Simulation summary

crystal  space group  method  remark  directionally averaged hole effective mass (harmonic mean) [m_0]
monoclinic Ba4Cu2S5O  #12  SOGGA  doubtful  0.225